DFT results

Within PBEsol, tetragonal Al10RuTi5 [P4mm, #99] is found to have a formation energy of -0.45 eV per atom.

orthorhombic ordered Ta0.5Nb0.5As0.5P0.5 [Imm2, #44] was studied in PW91, where its density of states within about 0.2 eV of the Fermi level equals 0.151 states/eV per atom and its mean Fermi velocity equals 3.308 10⁵ m/s.